Computed values

1. HfO2 in Pca21, N on O's site next to N on O's site, charge -1, spin 1/2, on the O site with 3 Hf at a mean 2.10 Å and the O site with 4 Hf at a mean 2.18 Å, about C1 symmetry, nucleus: Hf with 6 O at 2.02 to 2.24 Å and 1 N at 2.17 Å, 2.17 Å from the atom with the most spin: HSE06 (remark: this charge is never the stable one; the electron may be partly the host's own) net spin within the atom's Voronoi cell -0.002 electrons, s-orbital spin population in the atom's PAW sphere -0.001 electrons, d-orbital spin population in the atom's PAW sphere -0.005 electrons
2. 3C-SiC in F-43m, Cu on Si's site, 3C polytype, charge -2, spin 1/2, about C1 symmetry, nucleus: C with 4 Si at 1.87 to 1.91 Å, 4.76 Å from the atom with the most spin, the higher in isotropic coupling's size of 2 such: r2SCAN on HSE06 geometries net spin within the atom's Voronoi cell 0.020 electrons